crystal, symmetry, functional, total magnetic moment per atom [μ_B/atom]
LaSI, Cmcm, DFT (PBE), 0.00
CrCo, P4/mmm, DFT (PBE), 0.00